Simulation summary

Task: estimate the PBEsol result for NaInS2 (space group R-3m) (+3% biaxial strain in the (0001) plane).
Answer: wavenumber of the lowest-lying optical phonon at the Brillouin zone centre (negative if imaginary) 115.8 cm⁻¹, mean high-frequency relative permittivity 6.164 and isotropically averaged refractive index n(λ → ∞) 2.483

Q: What does PBE give for body-centered cubic lanthanum metal (remark: doubtful: the cell is unstable against strain in DFT)?
A: The single-crystal elastic constant C11 is -12.61 GPa, the single-crystal elastic constant C12 is 45.51 GPa and the single-crystal elastic constant C44 is 6.81 GPa.
In experiments on it, the C44 is 10 GPa (bcc, bcc phase, stabilised by temperature).

Task: estimate the mBJ result for La2YAlO6 (space group C2/m) (on the lattice of La2ScAlO6) (remark: doubtful).
Answer: electron band mass 5.23 mₑ

Q: What does r2SCAN give for CrMnSnO$_{6}$ (space group P4$_{2}$nm)?
A: The total magnetic moment per atom is 0.56 μB/atom.